Calculated properties

Formula  Space group  Theory  Specific heat c_v at 298 K [kJ/(kg K)]
AgCuGa2Te2Se2  C2  r²SCAN+rVV10  0.264
Sr₂MnN₃  Cmce  r2SCAN meta-GGA  0.438